First-principles data

Crystal  Case  Theory  Remark  Bader charge of Ga (one atom 4.8 Å from the defect's centre) [e]  Bader charge of Ga (mean over 2 atoms 4.9 Å from the defect's centre) [e]  Bader charge of As (mean over 2 atoms 5.1 Å from the defect's centre) [e]
gallium monoarsenide  V_As-Cu_Ga complex, charge state -1  r²SCAN  the vacancy's electrons may be shared out unevenly  0.66  0.66  -0.67